First-principles data

Q: What does PBEsol on rescaled r2SCAN geometries give for helium at an interstitial site (He_i) in ScAl in Pm-3m (under 1 bar of He, if no compound forms) (remark: not checked against measurements)?
A: The log10 of the helium solubility (atoms per host atom) at 100 °C is -44.0, the log10 of the helium solubility (atoms per host atom) at 400 °C is -27.1 and the log10 of the helium solubility (atoms per host atom) at 800 °C is -19.2.